Relaxed structures from a DFT study of the etch step (*Ge)2GeF2 + HCl(g) → (*Ge)GeClF2 + *GeH (HCl breaking the Ge-Ge back bond; once the site has reacted with 1 HF) on Ge(111), with one H on each top Ge atom

They can include metastable forms, forms that only their symmetry keeps from distorting, and reference structures, such as a clean host or a free molecule. Many lattices were held, and may come from another functional. Learned potentials proposed many of the starting structures, and made any amorphous part.

A slab (1 Cl, 2 F, 54 Ge and 19 H atoms), relaxed in r2SCAN+rVV10 with the first 27 atoms held:
76
Lattice="11.9997 0 0 -5.9999 10.3921 0 0 0 27.5" pbc="T T F"
H 0 0 6
H 4 0 6
H 8 0 6
H -2 3.464 6
H 2 3.464 6
H 6 3.464 6
H -4 6.928 6
H 0 6.928 6
H 4 6.928 6
Ge 0 0 7.541
Ge 4 0 7.541
Ge 8 0 7.541
Ge -2 3.464 7.541
Ge 2 3.464 7.541
Ge 6 3.464 7.541
Ge -4 6.928 7.541
Ge 0 6.928 7.541
Ge 4 6.928 7.541
Ge 0 2.309 8.358
Ge 4 2.309 8.358
Ge 8 2.309 8.358
Ge -2 5.773 8.358
Ge 2 5.773 8.358
Ge 6 5.773 8.358
Ge -4 9.237 8.358
Ge 0 9.237 8.358
Ge 4 9.237 8.358
Ge 4.002 2.241 10.75
Ge -0.004 2.317 10.797
Ge 8.007 2.315 10.796
Ge -1.999 5.784 10.796
Ge 2.007 5.768 10.797
Ge 5.997 5.768 10.798
Ge -4.023 9.221 10.812
Ge 0.017 9.225 10.809
Ge 4.002 9.248 10.816
Ge 4.003 4.537 11.493
Ge 1.994 1.151 11.6
Ge 6.012 1.152 11.605
Ge 10.002 1.166 11.643
Ge 0.001 4.629 11.616
Ge 8.005 4.627 11.613
Ge -2 8.093 11.619
Ge 2.028 8.072 11.666
Ge 5.972 8.068 11.683
Ge 4.011 4.511 13.893
Ge 2.024 1.24 14.033
Ge 5.984 1.238 14.04
H 4.013 6.066 13.999
Ge 10.006 1.195 14.091
Ge 0.001 4.671 14.06
Ge 8.018 4.669 14.055
Ge -1.999 8.144 14.06
Ge 1.924 8.191 14.127
Ge 6.088 8.183 14.153
Ge 4.003 0.068 14.842
Ge 2.011 3.538 14.836
Ge 6.011 3.538 14.835
Ge 0.058 0.118 14.877
Ge 7.956 0.117 14.874
Ge -1.99 3.51 14.857
Ge -3.951 6.956 14.897
Ge -0.03 6.968 14.883
Ge 3.996 7.584 15.279
H 4.002 0.062 16.389
H 7.895 0.143 16.415
H 0.121 0.17 16.417
H -1.989 3.521 16.405
H 2.091 3.536 16.377
H 5.93 3.545 16.376
F 3.976 6.243 16.417
H -3.911 6.919 16.438
H -0.049 6.951 16.429
F 3.98 8.818 16.601
H 5.219 8.512 17.846
Cl 6.287 8.278 18.545

A slab (1 Cl, 2 F, 54 Ge and 19 H atoms), relaxed in r2SCAN+rVV10 with the first 27 atoms held:
76
Lattice="11.9997 0 0 -5.9999 10.3921 0 0 0 27.5" pbc="T T F"
H 0 0 6
H 4 0 6
H 8 0 6
H -2 3.464 6
H 2 3.464 6
H 6 3.464 6
H -4 6.928 6
H 0 6.928 6
H 4 6.928 6
Ge 0 0 7.541
Ge 4 0 7.541
Ge 8 0 7.541
Ge -2 3.464 7.541
Ge 2 3.464 7.541
Ge 6 3.464 7.541
Ge -4 6.928 7.541
Ge 0 6.928 7.541
Ge 4 6.928 7.541
Ge 0 2.309 8.358
Ge 4 2.309 8.358
Ge 8 2.309 8.358
Ge -2 5.773 8.358
Ge 2 5.773 8.358
Ge 6 5.773 8.358
Ge -4 9.237 8.358
Ge 0 9.237 8.358
Ge 4 9.237 8.358
Ge -0.01 2.313 10.793
Ge 4.002 2.272 10.76
Ge 7.999 2.315 10.796
Ge -2.01 5.776 10.792
Ge 2.004 5.754 10.806
Ge 5.992 5.777 10.795
Ge -3.994 9.243 10.78
Ge 0.042 9.21 10.834
Ge 4.017 9.247 10.817
Ge 6.002 1.149 11.594
Ge 1.995 1.16 11.588
Ge 9.994 1.165 11.641
Ge -0.012 4.622 11.613
Ge 4.002 4.564 11.55
Ge 7.99 4.626 11.617
Ge -2 8.087 11.599
Ge 6.02 8.093 11.616
Ge 2.073 8.04 11.719
Ge 1.975 1.207 14.017
Ge 5.931 1.236 14.02
Ge 3.94 4.556 13.96
Ge -2.076 8.128 14.029
Ge 6.074 8.213 14.048
Ge 9.971 1.183 14.088
Ge -0.045 4.642 14.052
Ge 7.964 4.656 14.06
Ge 1.824 8.18 14.225
H 3.854 6.06 14.251
H 4.784 7.525 14.516
Ge 3.961 0.045 14.822
Ge 1.957 3.49 14.828
Ge 5.95 3.528 14.833
Ge 0.011 0.093 14.871
Ge 7.906 0.144 14.882
Ge 9.957 3.496 14.854
Ge -0.158 6.933 14.88
Ge 7.969 6.958 14.862
Ge 3.143 7.666 16.281
H 3.974 0.033 16.371
H 0.137 0.142 16.403
H 7.865 0.203 16.424
H 2.003 3.471 16.372
H 5.939 3.471 16.375
H 9.967 3.509 16.402
H -0.232 6.885 16.419
H -3.99 6.97 16.407
F 4.166 9.02 16.713
Cl 4.253 6.005 17.11
F 1.894 7.872 17.485

A slab (1 Cl, 2 F, 54 Ge and 19 H atoms), relaxed in r2SCAN+rVV10 with the first 27 atoms held:
76
Lattice="11.9997 0 0 -5.9999 10.3921 0 0 0 27.5" pbc="T T F"
H 0 0 6
H 4 0 6
H 8 0 6
H -2 3.464 6
H 2 3.464 6
H 6 3.464 6
H -4 6.928 6
H 0 6.928 6
H 4 6.928 6
Ge 0 0 7.541
Ge 4 0 7.541
Ge 8 0 7.541
Ge -2 3.464 7.541
Ge 2 3.464 7.541
Ge 6 3.464 7.541
Ge -4 6.928 7.541
Ge 0 6.928 7.541
Ge 4 6.928 7.541
Ge 0 2.309 8.358
Ge 4 2.309 8.358
Ge 8 2.309 8.358
Ge -2 5.773 8.358
Ge 2 5.773 8.358
Ge 6 5.773 8.358
Ge -4 9.237 8.358
Ge 0 9.237 8.358
Ge 4 9.237 8.358
Ge 3.999 2.242 10.749
Ge -0.005 2.319 10.796
Ge 8.004 2.317 10.793
Ge -1.999 5.785 10.795
Ge 2.005 5.771 10.796
Ge 5.994 5.77 10.797
Ge -4.021 9.222 10.812
Ge 0.019 9.225 10.809
Ge 4.004 9.248 10.815
Ge 4 4.538 11.491
Ge 1.991 1.152 11.601
Ge 6.01 1.153 11.6
Ge 10 1.167 11.635
Ge 0.001 4.631 11.616
Ge 8.003 4.629 11.61
Ge -1.998 8.094 11.62
Ge 2.03 8.074 11.668
Ge 5.973 8.07 11.684
Ge 4.007 4.512 13.892
Ge 2.023 1.244 14.034
Ge 5.983 1.243 14.032
H 4.003 6.067 13.994
Ge 10.004 1.197 14.081
Ge -0.003 4.672 14.059
Ge 8.015 4.673 14.051
Ge -1.998 8.147 14.061
Ge 1.924 8.193 14.131
Ge 6.088 8.188 14.153
Ge 4.004 0.072 14.838
Ge 2.007 3.542 14.836
Ge 6.009 3.541 14.831
Ge 0.054 0.125 14.873
Ge 7.954 0.122 14.87
Ge -1.995 3.51 14.851
Ge -3.952 6.959 14.893
Ge -0.031 6.969 14.884
Ge 3.998 7.584 15.279
H 4.008 0.069 16.385
H 0.106 0.186 16.411
H 7.897 0.158 16.41
H -1.995 3.516 16.399
H 2.088 3.541 16.377
H 5.932 3.539 16.373
F 3.987 6.239 16.412
H -3.911 6.918 16.434
H -0.051 6.946 16.43
F 3.983 8.814 16.604
H 5.252 8.559 17.837
Cl 6.334 8.388 18.532

A slab (1 Cl, 2 F, 54 Ge and 19 H atoms), relaxed in r2SCAN+rVV10 with the first 27 atoms held:
76
Lattice="11.9997 0 0 -5.9999 10.3921 0 0 0 27.5" pbc="T T F"
H 0 0 6
H 4 0 6
H 8 0 6
H -2 3.464 6
H 2 3.464 6
H 6 3.464 6
H -4 6.928 6
H 0 6.928 6
H 4 6.928 6
Ge 0 0 7.541
Ge 4 0 7.541
Ge 8 0 7.541
Ge -2 3.464 7.541
Ge 2 3.464 7.541
Ge 6 3.464 7.541
Ge -4 6.928 7.541
Ge 0 6.928 7.541
Ge 4 6.928 7.541
Ge 0 2.309 8.358
Ge 4 2.309 8.358
Ge 8 2.309 8.358
Ge -2 5.773 8.358
Ge 2 5.773 8.358
Ge 6 5.773 8.358
Ge -4 9.237 8.358
Ge 0 9.237 8.358
Ge 4 9.237 8.358
Ge 0.006 2.316 10.793
Ge 4.001 2.291 10.776
Ge 8.008 2.316 10.791
Ge 6.001 5.749 10.814
Ge -1.992 5.771 10.795
Ge 2.009 5.779 10.794
Ge -4.043 9.213 10.833
Ge 3.983 9.243 10.806
Ge -0.026 9.253 10.761
Ge 2.004 1.149 11.6
Ge 6.011 1.155 11.589
Ge 10.01 1.163 11.613
Ge 0.016 4.624 11.616
Ge 4.002 4.586 11.603
Ge 8.016 4.618 11.637
Ge -2.001 8.085 11.592
Ge 1.959 8.106 11.559
Ge 5.931 8.038 11.717
Ge 2.087 1.205 14.03
Ge 6.066 1.157 14.015
Ge 4.089 4.498 14.033
Ge -1.886 8.105 14.016
Ge 1.982 8.168 13.97
Ge 10.047 1.183 14.052
Ge 0.059 4.634 14.06
Ge 8.048 4.629 14.083
Ge 6.186 8.191 14.22
H 3.317 7.491 14.269
H 4.148 5.975 14.472
Ge 4.071 0.014 14.818
Ge 8.049 0.027 14.829
Ge 0.087 6.943 14.833
Ge 0.092 0.141 14.878
Ge 6.084 3.415 14.867
Ge -1.94 3.486 14.853
Ge 2.057 3.487 14.86
Ge -3.815 6.936 14.874
Ge 5.097 7.322 16.29
H 4.067 0.005 16.366
H 8.016 0.003 16.374
H 0.09 0.226 16.418
H 6.065 3.282 16.4
H 2.054 3.449 16.406
H -1.937 3.468 16.401
H -3.737 6.939 16.416
H 0.045 6.98 16.377
F 5.754 5.75 16.699
Cl 3.105 7.197 17.118
F 5.909 8.29 17.496

A slab (1 Cl, 2 F, 54 Ge and 19 H atoms), relaxed in r2SCAN+rVV10 with the first 27 atoms held:
76
Lattice="11.9997 0 0 -5.9999 10.3921 0 0 0 27.5" pbc="T T F"
H 0 0 6
H 4 0 6
H 8 0 6
H -2 3.464 6
H 2 3.464 6
H 6 3.464 6
H -4 6.928 6
H 0 6.928 6
H 4 6.928 6
Ge 0 0 7.541
Ge 4 0 7.541
Ge 8 0 7.541
Ge -2 3.464 7.541
Ge 2 3.464 7.541
Ge 6 3.464 7.541
Ge -4 6.928 7.541
Ge 0 6.928 7.541
Ge 4 6.928 7.541
Ge 0 2.309 8.358
Ge 4 2.309 8.358
Ge 8 2.309 8.358
Ge -2 5.773 8.358
Ge 2 5.773 8.358
Ge 6 5.773 8.358
Ge -4 9.237 8.358
Ge 0 9.237 8.358
Ge 4 9.237 8.358
Ge 0.003 2.318 10.798
Ge 3.989 2.258 10.756
Ge 8.016 2.313 10.79
Ge 5.991 5.742 10.806
Ge -1.988 5.777 10.791
Ge 2.01 5.778 10.794
Ge -4.045 9.205 10.84
Ge 0.006 9.245 10.776
Ge 3.996 9.24 10.822
Ge 3.994 4.546 11.539
Ge 1.991 1.142 11.613
Ge 6.008 1.164 11.575
Ge 10.014 1.161 11.636
Ge 0.015 4.629 11.619
Ge 8.017 4.622 11.608
Ge -1.988 8.093 11.585
Ge 1.992 8.095 11.621
Ge 5.935 8.023 11.744
Ge 4.061 4.57 13.945
Ge 2.062 1.235 14.048
Ge 6.016 1.242 13.995
Ge 8.06 4.649 14.045
Ge -1.89 8.143 14.007
Ge 10.036 1.19 14.083
Ge 0.05 4.665 14.063
Ge 1.951 8.231 14.057
H 4.1 6.088 14.171
Ge 6.188 8.16 14.269
H 3.261 7.587 14.531
Ge 4.056 0.055 14.815
Ge 7.977 0.127 14.841
Ge 2.065 3.54 14.846
Ge 6.048 3.519 14.823
Ge 0.081 0.127 14.908
Ge -1.943 3.504 14.852
Ge -3.785 6.937 14.873
Ge 0.058 6.971 14.86
Ge 4.982 7.395 16.341
H 4.073 0.035 16.363
H 7.855 0.207 16.374
H -1.962 3.51 16.401
H 2.094 3.52 16.39
H 6.011 3.47 16.365
H -3.633 6.87 16.403
H 0.006 6.983 16.405
H 0.096 0.189 16.454
F 4.347 5.79 16.632
Cl 3.55 8.625 17.382
F 6.282 7.394 17.506

A slab (1 Cl, 2 F, 54 Ge and 19 H atoms), relaxed in r2SCAN+rVV10 with the first 27 atoms held:
76
Lattice="11.9997 0 0 -5.9999 10.3921 0 0 0 27.5" pbc="T T F"
H 0 0 6
H 4 0 6
H 8 0 6
H -2 3.464 6
H 2 3.464 6
H 6 3.464 6
H -4 6.928 6
H 0 6.928 6
H 4 6.928 6
Ge 0 0 7.541
Ge 4 0 7.541
Ge 8 0 7.541
Ge -2 3.464 7.541
Ge 2 3.464 7.541
Ge 6 3.464 7.541
Ge -4 6.928 7.541
Ge 0 6.928 7.541
Ge 4 6.928 7.541
Ge 0 2.309 8.358
Ge 4 2.309 8.358
Ge 8 2.309 8.358
Ge -2 5.773 8.358
Ge 2 5.773 8.358
Ge 6 5.773 8.358
Ge -4 9.237 8.358
Ge 0 9.237 8.358
Ge 4 9.237 8.358
Ge 0.001 2.315 10.796
Ge 3.997 2.267 10.762
Ge 8.011 2.311 10.793
Ge 5.992 5.746 10.807
Ge -1.989 5.775 10.793
Ge 2.01 5.775 10.797
Ge -4.042 9.206 10.835
Ge -0.003 9.242 10.779
Ge 3.987 9.246 10.817
Ge 1.998 1.145 11.597
Ge 6.009 1.158 11.59
Ge 10.009 1.163 11.641
Ge 0.014 4.625 11.618
Ge 3.999 4.557 11.56
Ge 8.015 4.619 11.612
Ge -1.996 8.088 11.598
Ge 1.986 8.092 11.616
Ge 5.93 8.034 11.722
Ge 2.079 1.236 14.024
Ge 6.039 1.201 14.018
Ge 4.074 4.556 13.973
Ge -1.913 8.127 14.029
Ge 1.945 8.207 14.049
Ge 10.037 1.181 14.089
Ge 8.053 4.637 14.051
Ge 0.047 4.656 14.062
Ge 6.182 8.178 14.231
H 4.164 6.06 14.266
H 3.234 7.514 14.511
Ge 4.053 0.044 14.824
Ge 2.062 3.529 14.841
Ge 6.058 3.482 14.833
Ge 0.102 0.145 14.885
Ge 8.003 0.085 14.873
Ge -1.946 3.496 14.854
Ge -3.831 6.928 14.875
Ge 0.047 6.959 14.862
Ge 4.906 7.672 16.313
H 4.047 0.036 16.372
H 7.882 0.134 16.406
H 0.136 0.208 16.427
H -1.959 3.505 16.402
H 2.071 3.474 16.386
H 6.028 3.456 16.378
H -3.751 6.873 16.415
H 0.015 6.967 16.407
F 3.833 8.99 16.733
Cl 3.872 5.97 17.152
F 6.156 7.943 17.502
